Computed values

Q: What does G0W0@r2SCAN (with r2SCAN's spin-orbit coupling added) give for CdSnO3 (space group Pnma)?
A: The theoretical min. direct gap (G0W0, incl. SOC) is 2.83 eV and the theoretical minimum direct gap minus fundamental gap from G0W0 with spin-orbit coupling is 0.00 eV.

Q: What does G0W0@r2SCAN (with r2SCAN's spin-orbit coupling added) give for NbS2Br2 (space group C2/m)?
A: The theoretical min. direct gap (G0W0, incl. SOC) is 2.83 eV and the theoretical minimum direct gap minus fundamental gap from G0W0 with spin-orbit coupling is 0.02 eV.

Q: What does G0W0@r2SCAN (with r2SCAN's spin-orbit coupling added) give for Ag2GeTeO6 (space group R3)?
A: The theoretical min. direct gap (G0W0, incl. SOC) is 2.26 eV and the theoretical minimum direct gap minus fundamental gap from G0W0 with spin-orbit coupling is 0.03 eV.

Task: estimate the G0W0@r2SCAN (with r2SCAN's spin-orbit coupling added) result for Na2WO4 (space group Fd-3m).
Answer: theoretical min. direct gap (G0W0, incl. SOC) 7.85 eV and theoretical minimum direct gap minus fundamental gap from G0W0 with spin-orbit coupling 0.00 eV

Task: estimate the G0W0@r2SCAN (with r2SCAN's spin-orbit coupling added) result for defect chalcopyrite ZnAl2Se4.
Answer: theoretical min. direct gap (G0W0, incl. SOC) 3.85 eV and theoretical minimum direct gap minus fundamental gap from G0W0 with spin-orbit coupling 0.00 eV

Task: estimate the G0W0@r2SCAN (with r2SCAN's spin-orbit coupling added) result for W3MoS14 (space group P3m1).
Answer: theoretical min. direct gap (G0W0, incl. SOC) 1.86 eV and theoretical minimum direct gap minus fundamental gap from G0W0 with spin-orbit coupling 0.32 eV

Q: What does G0W0@r2SCAN (with r2SCAN's spin-orbit coupling added) give for Zr3AsN3 (space group C2/m)?
A: The theoretical min. direct gap (G0W0, incl. SOC) is 1.26 eV and the theoretical minimum direct gap minus fundamental gap from G0W0 with spin-orbit coupling is 0.53 eV.

Q: What does G0W0@r2SCAN (with r2SCAN's spin-orbit coupling added) give for InAl2As3 (space group Cc)?
A: The theoretical min. direct gap (G0W0, incl. SOC) is 2.15 eV and the theoretical minimum direct gap minus fundamental gap from G0W0 with spin-orbit coupling is 0.00 eV.

Q: What does G0W0@r2SCAN (with r2SCAN's spin-orbit coupling added) give for Bi8Mo7Se14S12 (space group R3)?
A: The theoretical min. direct gap (G0W0, incl. SOC) is 0.27 eV and the theoretical minimum direct gap minus fundamental gap from G0W0 with spin-orbit coupling is 0.00 eV.

Task: estimate the G0W0@r2SCAN (with r2SCAN's spin-orbit coupling added) result for AgZn2GaTe4 (space group I-42m).
Answer: theoretical min. direct gap (G0W0, incl. SOC) 1.63 eV and theoretical minimum direct gap minus fundamental gap from G0W0 with spin-orbit coupling 0.00 eV

Q: What does G0W0@r2SCAN (with r2SCAN's spin-orbit coupling added) give for wurtzite-derived Zn3WN4?
A: The theoretical min. direct gap (G0W0, incl. SOC) is 4.03 eV and the theoretical minimum direct gap minus fundamental gap from G0W0 with spin-orbit coupling is 0.24 eV.

Q: What does G0W0@r2SCAN (with r2SCAN's spin-orbit coupling added) give for CsLiO (space group P4/nmm)?
A: The theoretical min. direct gap (G0W0, incl. SOC) is 3.90 eV and the theoretical minimum direct gap minus fundamental gap from G0W0 with spin-orbit coupling is 0.05 eV.

Q: What does G0W0@r2SCAN (with r2SCAN's spin-orbit coupling added) give for Ba4SnAs4 (space group P42/nmc)?
A: The theoretical min. direct gap (G0W0, incl. SOC) is 1.02 eV and the theoretical minimum direct gap minus fundamental gap from G0W0 with spin-orbit coupling is 0.00 eV.

Q: What does G0W0@r2SCAN (with r2SCAN's spin-orbit coupling added) give for TaNbO5 (space group C2)?
A: The theoretical min. direct gap (G0W0, incl. SOC) is 4.57 eV and the theoretical minimum direct gap minus fundamental gap from G0W0 with spin-orbit coupling is 0.12 eV.

Q: What does G0W0@r2SCAN (with r2SCAN's spin-orbit coupling added) give for CaSnTe2 (space group R-3m)?
A: The theoretical min. direct gap (G0W0, incl. SOC) is 1.49 eV and the theoretical minimum direct gap minus fundamental gap from G0W0 with spin-orbit coupling is 0.00 eV.

Q: What does G0W0@r2SCAN (with r2SCAN's spin-orbit coupling added) give for Zn2ScGaO5 (space group P63/mmc)?
A: The theoretical min. direct gap (G0W0, incl. SOC) is 4.38 eV and the theoretical minimum direct gap minus fundamental gap from G0W0 with spin-orbit coupling is 0.00 eV.

Q: What does G0W0@r2SCAN (with r2SCAN's spin-orbit coupling added) give for CaCdZnAs2 (space group P3m1)?
A: The theoretical min. direct gap (G0W0, incl. SOC) is 1.00 eV and the theoretical minimum direct gap minus fundamental gap from G0W0 with spin-orbit coupling is 0.00 eV.

Task: estimate the G0W0@r2SCAN (with r2SCAN's spin-orbit coupling added) result for BeGa2GeAs4 (space group I-42m).
Answer: theoretical min. direct gap (G0W0, incl. SOC) 1.77 eV and theoretical minimum direct gap minus fundamental gap from G0W0 with spin-orbit coupling 0.31 eV

Q: What does G0W0@r2SCAN (with r2SCAN's spin-orbit coupling added) give for SrSi6N8 (space group Pmn21)?
A: The theoretical min. direct gap (G0W0, incl. SOC) is 4.30 eV and the theoretical minimum direct gap minus fundamental gap from G0W0 with spin-orbit coupling is 0.33 eV.

Q: What does G0W0@r2SCAN (with r2SCAN's spin-orbit coupling added) give for W2TeSe3 (space group P-3m1)?
A: The theoretical min. direct gap (G0W0, incl. SOC) is 0.82 eV and the theoretical minimum direct gap minus fundamental gap from G0W0 with spin-orbit coupling is 0.11 eV.

Task: estimate the G0W0@r2SCAN (with r2SCAN's spin-orbit coupling added) result for Sn2W8Se11S12 (space group P-3).
Answer: theoretical min. direct gap (G0W0, incl. SOC) 1.04 eV and theoretical minimum direct gap minus fundamental gap from G0W0 with spin-orbit coupling 0.26 eV

Q: What does G0W0@r2SCAN (with r2SCAN's spin-orbit coupling added) give for chalcopyrite CdSiAs2 (space group I-42d)?
A: The theoretical min. direct gap (G0W0, incl. SOC) is 1.53 eV and the theoretical minimum direct gap minus fundamental gap from G0W0 with spin-orbit coupling is 0.00 eV.

Task: estimate the G0W0@r2SCAN (with r2SCAN's spin-orbit coupling added) result for NaLi2As (space group Fm-3m).
Answer: theoretical min. direct gap (G0W0, incl. SOC) 3.01 eV and theoretical minimum direct gap minus fundamental gap from G0W0 with spin-orbit coupling 0.69 eV

Task: estimate the G0W0@r2SCAN (with r2SCAN's spin-orbit coupling added) result for In3GaN4 (space group I-42m).
Answer: theoretical min. direct gap (G0W0, incl. SOC) 0.70 eV and theoretical minimum direct gap minus fundamental gap from G0W0 with spin-orbit coupling 0.00 eV

Task: estimate the G0W0@r2SCAN (with r2SCAN's spin-orbit coupling added) result for Na2HfO3 (space group C2/m).
Answer: theoretical min. direct gap (G0W0, incl. SOC) 7.32 eV and theoretical minimum direct gap minus fundamental gap from G0W0 with spin-orbit coupling 0.00 eV

Q: What does G0W0@r2SCAN (with r2SCAN's spin-orbit coupling added) give for barite (BaSO4)?
A: The theoretical min. direct gap (G0W0, incl. SOC) is 9.64 eV and the theoretical minimum direct gap minus fundamental gap from G0W0 with spin-orbit coupling is 0.03 eV.

Task: estimate the G0W0@r2SCAN (with r2SCAN's spin-orbit coupling added) result for chalcopyrite Ga2AsP.
Answer: theoretical min. direct gap (G0W0, incl. SOC) 2.06 eV and theoretical minimum direct gap minus fundamental gap from G0W0 with spin-orbit coupling 0.00 eV

Q: What does G0W0@r2SCAN (with r2SCAN's spin-orbit coupling added) give for Na2HfTe3 (space group C2/m)?
A: The theoretical min. direct gap (G0W0, incl. SOC) is 2.04 eV and the theoretical minimum direct gap minus fundamental gap from G0W0 with spin-orbit coupling is 0.37 eV.

Task: estimate the G0W0@r2SCAN result for BeSiN2 (space group Pca21).
Answer: theoretical min. direct gap (G0W0, incl. SOC) 6.67 eV and theoretical minimum direct gap minus fundamental gap from G0W0 with spin-orbit coupling 0.00 eV

Q: What does G0W0@r2SCAN (with r2SCAN's spin-orbit coupling added) give for Ca2HfZrO6 (space group P21/c)?
A: The theoretical min. direct gap (G0W0, incl. SOC) is 6.52 eV and the theoretical minimum direct gap minus fundamental gap from G0W0 with spin-orbit coupling is 0.00 eV.

Q: What does G0W0@r2SCAN (with r2SCAN's spin-orbit coupling added) give for Cd3Sn2TeI6Br2 (space group P-3m1)?
A: The theoretical min. direct gap (G0W0, incl. SOC) is 1.20 eV and the theoretical minimum direct gap minus fundamental gap from G0W0 with spin-orbit coupling is 0.00 eV.

Q: What does G0W0@r2SCAN (with r2SCAN's spin-orbit coupling added) give for SrZn2As2 (space group P-3m1)?
A: The theoretical min. direct gap (G0W0, incl. SOC) is 1.19 eV and the theoretical minimum direct gap minus fundamental gap from G0W0 with spin-orbit coupling is 0.00 eV.